Q: What does DFT-r2SCAN give for ordered LaTa₂Si₁.₅Ge₀.₅C in #107?
A: The formation energy is -0.67 eV per atom.

Task: estimate the DFT-HSE06 result for Sc6ReO12 in R-3.
Answer: formation energy -3.28 eV per atom

Task: estimate the r2SCAN+D3(BJ)-ATM result for K₂PtSb₂ in #63.
Answer: formation energy -0.57 eV per atom

Task: estimate the DFT-r2SCAN result for Ti₃Co₂Al in #123 (remark: doubtful: it includes the strain energy of another functional's geometry).
Answer: formation energy -0.36 eV per atom

Q: What does WC give for Ga5N3As2 in C2 (remark: doubtful: it includes the strain energy of another functional's geometry)?
A: The formation energy is -0.24 eV per atom.

Q: What does r2SCAN+SOC give for Ta4Rh5 in I4/mmm (remark: doubtful: it includes the strain energy of another functional's geometry)?
A: The formation energy is -0.54 eV per atom.

Task: estimate the DFT-HSE06 result for GaB₄As₂P₂Sb in #1.
Answer: formation energy -0.12 eV per atom

Task: estimate the DFT-PBEsol result for Ti3CoZn2 in P4/mmm.
Answer: formation energy -0.27 eV per atom

Task: estimate the MACE-MPA-0 (machine-learned potential) result for Ta₂Ti₃WMo₁₀ in #47.
Answer: formation energy -0.13 eV per atom

Task: estimate the BEEF-vdW result for ordered In₀.₅Al₀.₅Se in #9 (remark: doubtful: it includes the strain energy of another functional's geometry).
Answer: formation energy -0.64 eV per atom

Task: estimate the rVV10 result for CdClI in #11.
Answer: formation energy -1.08 eV per atom

Task: estimate the DFT-PBEsol result for Cd₂Zn₄STe₄Se in #8.
Answer: formation energy -0.45 eV per atom

Task: estimate the DFT-HSE06 result for KInH in #166 (remark: doubtful: it includes the strain energy of another functional's geometry).
Answer: formation energy -0.19 eV per atom

Task: estimate the DFT-r2SCAN result for FeRh₂Co in #119 (remark: doubtful: it includes the strain energy of another functional's geometry).
Answer: formation energy 0.00 eV per atom

Q: What does r2SCAN-L give for LiTaRuSi in #216 (remark: doubtful: it includes the strain energy of another functional's geometry)?
A: The formation energy is -0.46 eV per atom.

Task: estimate the DFT-r2SCAN result for Sn₅Se₆ in #12.
Answer: formation energy -0.40 eV per atom

Task: estimate the DFT-PBEsol result for CdBe₂Se₂S in #9.
Answer: formation energy -0.75 eV per atom

Q: What does r2SCAN+D4 give for Bi₅SbTe₉ in #8 (remark: doubtful: it includes the strain energy of another functional's geometry)?
A: The formation energy is -0.24 eV per atom.

Q: What does DFT-PBEsol give for Mg₂BiPO₆ in #63?
A: The formation energy is -2.39 eV per atom.

Q: What does DFT-PBEsol give for Zr₄Sn₂CN in #164?
A: The formation energy is -1.09 eV per atom.

Q: What does DFT-r2SCAN give for ScNbGe in #129?
A: The formation energy is -0.72 eV per atom.

Task: estimate the DFT-r2SCAN result for Zr3TiNi4Ge4 in P-43m.
Answer: formation energy -0.82 eV per atom

Q: What does DFT-PBEsol give for KHfCl₃ in #194?
A: The formation energy is -1.57 eV per atom.

Q: What does r2SCAN+D3(BJ) give for ZrSnSSe3 in Pm?
A: The formation energy is -1.03 eV per atom.